Computed values

β-phase Si3N4(0001) covered by 6.0 OH and 6.0 NH per nm², reaction O-H* + HfCp2Cl2 → O-Hf(C5H5)2Cl* + HCl (HfCp2Cl2 = dichlorobis(cyclopentadienyl)hafnium), 1.50 nm² supercell, gas pressure 10 Pa
functional: transition-state theory on optB88-vdW//r2SCAN+rVV10
remark: r2SCAN+rVV10 missed its lab check on sticking probabilities; the saddle may be that of another motion; the slab has a lower form
common logarithm of the net per-site reaction rate in s⁻¹ at 150 °C, competition from other reactions ignored: -0.1
common logarithm of the net per-site reaction rate in s⁻¹ at 250 °C, competition from other reactions ignored: -0.3
common logarithm of the net per-site reaction rate in s⁻¹ at 350 °C, competition from other reactions ignored: -0.4
common logarithm of the net per-site reaction rate in s⁻¹ at 450 °C, competition from other reactions ignored: -0.4

a-SiO2 (4.1 OH/nm²), reaction C5H13O2Si* + H2O → C5H14O3Si + H* at a full inhibitor layer of trimethoxy(propyl)silane (bound by Si(nPr)(OMe)3 + H* → SiC5H13O2* + CH4O; 2.8 per nm²), 1.45 nm² supercell, gas pressure 10 Pa
functional: transition-state theory on rev-vdW-DF2//r2SCAN+rVV10
remark: r2SCAN+rVV10 missed its lab check on layers' densities and losses; one patch of a glass that a learned potential made; the loss may only thin the layer; the slab has a lower form
common logarithm of the net per-site reaction rate in s⁻¹ at 150 °C, competition from other reactions ignored: -11.0
common logarithm of the net per-site reaction rate in s⁻¹ at 250 °C, competition from other reactions ignored: -8.9
common logarithm of the net per-site reaction rate in s⁻¹ at 350 °C, competition from other reactions ignored: -7.5
common logarithm of the net per-site reaction rate in s⁻¹ at 450 °C, competition from other reactions ignored: -6.4

bare C54-TiSi2(001), reaction Ru(tmm)(CO)3 → Ru(tmm)(CO)2* + CO* (Ru(tmm)(CO)3 = tricarbonyl(trimethylenemethane)ruthenium) at a full inhibitor layer of acetylacetone (enol) (bound by Hacac → C5H7O2* + H*; 2.6 per nm²), less one molecule per cell,, 1.57 nm² cell, gas at 10 Pa
functional: transition-state theory on rev-vdW-DF2//r2SCAN+rVV10
remark: not checked against measurements; from a constrained structure, not a true saddle; other bonds change too; the inhibitors move aside, over an unknown barrier; the product can fall back, so it assumes a further step that takes 1 s; the slab has a lower form; with estimated vibrations
common logarithm of the net per-site reaction rate in s⁻¹ at 150 °C, competition from other reactions ignored: 4.2
common logarithm of the net per-site reaction rate in s⁻¹ at 250 °C, competition from other reactions ignored: 3.9
common logarithm of the net per-site reaction rate in s⁻¹ at 350 °C, competition from other reactions ignored: 1.1

H-terminated Si(110) (one H per top-layer Si atom), reaction PCl3 → PCl2* + Cl* (opening one of the surface's Si-Si bonds), 1.25 nm² supercell, gas pressure 10 Pa
functional: transition-state theory on rev-vdW-DF2//r2SCAN+rVV10
remark: this method missed its lab check on sticking probabilities; the product can fall back, so it assumes a further step that takes 1 s; with estimated vibrations
common logarithm of the net per-site reaction rate in s⁻¹ at 150 °C, competition from other reactions ignored: -21.4
common logarithm of the net per-site reaction rate in s⁻¹ at 250 °C, competition from other reactions ignored: -17.3
common logarithm of the net per-site reaction rate in s⁻¹ at 350 °C, competition from other reactions ignored: -15.1
common logarithm of the net per-site reaction rate in s⁻¹ at 450 °C, competition from other reactions ignored: -14.7

a-Al2O3 (7.2 OH/nm²), reaction O-[C3H9Si]* + GaCl3 → O-GaCl2* + [C3H9Si]Cl at a full inhibitor layer of (dimethylamino)trimethylsilane (bound by SiMe3(NMe2) + H* → SiC3H9* + C2H7N; 2.7 per nm²), 1.11 nm² supercell, gas pressure 10 Pa
functional: transition-state theory on r2SCAN+rVV10
remark: not checked against measurements; one patch of a glass that a learned potential made; the slab has a lower form; with estimated vibrations
common logarithm of the net per-site reaction rate in s⁻¹ at 150 °C, competition from other reactions ignored: -6.2
common logarithm of the net per-site reaction rate in s⁻¹ at 250 °C, competition from other reactions ignored: -3.3
common logarithm of the net per-site reaction rate in s⁻¹ at 350 °C, competition from other reactions ignored: -2.9

hydroxylated m-ZrO2(-111), bridging OH coverage 4.5 nm⁻², reaction [C4H10O3P]H* + HfCl4 → [C4H10O3P]HfCl3* + HCl at a full inhibitor layer of butylphosphonic acid (bound by BuPO3H2 + OH* → PC4H10O3* + H2O; 4.5 per nm²), less one molecule per cell,, 1.33 nm² supercell, gas pressure 10 Pa
functional: transition-state theory on rev-vdW-DF2//r2SCAN+rVV10
remark: not checked against measurements; a chelated product may be lower; an unconfirmed saddle; the reference layer relaxed to a lower form; with estimated vibrations
common logarithm of the net per-site reaction rate in s⁻¹ at 150 °C, competition from other reactions ignored: -1.9
common logarithm of the net per-site reaction rate in s⁻¹ at 250 °C, competition from other reactions ignored: -1.6
common logarithm of the net per-site reaction rate in s⁻¹ at 350 °C, competition from other reactions ignored: -1.4

clean tungsten (110) surface, reaction Mo(NtBu)2(NMe2)2 → Mo(NtBu)2(NMe2)* + NMe2* (Mo(NtBu)2(NMe2)2 = bis(tert-butylimido)bis(dimethylamido)molybdenum) at a full inhibitor layer of butanethiol (bound by BuSH → C4H9* + S* + ½ H2; 2.7 per nm²), 1.48 nm² supercell, gas pressure 10 Pa
functional: transition-state theory on r2SCAN+rVV10
remark: not checked against measurements; an unconfirmed saddle; the inhibitors move aside, over an unknown barrier; the product can fall back, so it assumes a further step that takes 1 s; with estimated vibrations
common logarithm of the net per-site reaction rate in s⁻¹ at 150 °C, competition from other reactions ignored: -19.5
common logarithm of the net per-site reaction rate in s⁻¹ at 250 °C, competition from other reactions ignored: -19.5
common logarithm of the net per-site reaction rate in s⁻¹ at 350 °C, competition from other reactions ignored: -19.5

TiN(100) (clean surface), reaction [C4H12NSi]* + Mo(NMe2)4 → NMe2* + [C4H12NSi]Mo(NMe2)3* (Mo(NMe2)4 = tetrakis(dimethylamido)molybdenum) at a full inhibitor layer of bis(dimethylamino)dimethylsilane (bound by SiMe2(NMe2)2 → SiC4H12N* + C2H6N*; 1.1 per nm²), less one molecule per cell,, 1.78 nm² supercell, gas pressure 10 Pa
functional: transition-state theory on rev-vdW-DF2//r2SCAN+rVV10
remark: not checked against measurements; from a constrained structure, not a true saddle; the final products' energy is unknown; with estimated vibrations
common logarithm of the net per-site reaction rate in s⁻¹ at 150 °C, competition from other reactions ignored: -55.8
common logarithm of the net per-site reaction rate in s⁻¹ at 250 °C, competition from other reactions ignored: -42.7
common logarithm of the net per-site reaction rate in s⁻¹ at 350 °C, competition from other reactions ignored: -33.8